| crystal | case | theory | remark | IR intensity gain per cell, expressed as a single line of equal peak height [km/mol] |
|---|---|---|---|---|
| bare Al(111) | gain peak (mostly the antisymmetric C-H stretch of CH2 bonded to C and Ru) in the infrared difference spectrum (after less before, reacting groups only, field normal to the surface, 20 cm-1 line width) of the step Ru(dmbd)(CO)3 → Ru(dmbd)(CO)2* + CO* (dmbd = 2,3-dimethylbutadiene), 1.1 nm² cell | r²SCAN+rVV10 | not checked against measurements; the product may have lower forms | 2.3 |